First-principles data

According to r2SCAN+rVV10, the reaction SiHCl3(g) → SiHCl2* + Cl* (dissociative adsorption) at the two atoms of one dimer (bare Ge and bare Ge) on H-terminated Si0.75Ge0.25(001)-(2×1) apart from the reaction site, pseudomorphically strained to Si (−1.0%) (2.36 nm² simulation cell) (remark: one random arrangement of the alloy) has a zero-point correction to the activation barrier (from the adsorbed state) of -0.01 eV, a zero-point correction to the transition-state energy (relative to the separated reactants) of 0.00 eV, a zero-point correction to the adsorption energy before reaction of 0.01 eV and a zero-point correction to the reaction energy (from the separated reactants to the product) of 0.02 eV.

According to RPBE//rev-vdW-DF2, the reaction Ru(dmbd)(CO)2* → Ru(CO)2* + dmbd* on Al-terminated RuAl(100) (dmbd: 2,3-dimethylbutadiene) (remark: the saddle is mainly another motion than the bond's breaking) has an activation barrier from the adsorbed reactant of 0.75 eV.

At the r2SCAN+rVV10 level, an isolated Ni atom on suspended defect-free single-layer h-BN, strained 2% biaxially in tension (remark: this method missed its lab check) shows a binding energy (at its deepest site, against the free atom, positive if bound) of 0.80 eV, an energy relative to the free atom (at the transition state for passing through) of 3.96 eV, an energy relative to bulk Ni (at its deepest site) of 4.04 eV and an energy relative to bulk Ni (at the transition state for passing through) of 8.80 eV.

According to HSE06, an In(Si) center in 4H-SiC (at the h site of Si, total magnetic moment 1 μ_B for q = 0 and 0 μ_B for q = -1) has a transition level above valence band (0/-1) of 0.39 eV and a transition level below conduction band (0/-1) of 2.75 eV.

According to r2SCAN on HSE06 geometries, a Ni(Si) center in Si (charge -1, spin 1/2, about Cs symmetry, nucleus: Si with 4 Si at 2.36 to 2.39 Å, 3.86 Å from the atom with the most spin, mean of 2 alike) (remark: not the lowest state that a search found; the ground state is unsure) has a net spin on the atom (in its Voronoi cell) of -0.001 electrons.

At the RPBE//r2SCAN+rVV10 level, the reaction Cl* + H* → HCl(g) (recombinative desorption) at the two atoms of one dimer (Ge-Cl and Ge-H) on otherwise H-covered Ge(001)-2×1 with its in-plane lattice constant strained by −3.0% (2.41 nm² simulation cell) (remark: not checked against measurements) shows a reaction energy (to the separated products) of 1.37 eV, a reaction energy (to the adsorbed products, before desorption) of 1.41 eV and a desorption energy of the gaseous product of -0.03 eV.

At the r2SCAN with semicore states level, an O atom (bonded to 3 In and 1 Zn at 2.10 to 2.21 Å) in amorphous In-Zn oxide (In:Zn = 2:1) (defect-free, quenched sample 2) (remark: such values missed their lab check; a learned potential made the glass) shows a quadrupole coupling C_Q of ¹⁷O of -2.61 MHz.

At the ωB97M-V//ωB97X-D3(BJ) level, electron-impact ion-pair formation from gas-phase HfF3 giving HfF2⁺ and F⁻ (remark: not checked against measurements) shows a thermochemical threshold energy at 0 K of 11.02 eV.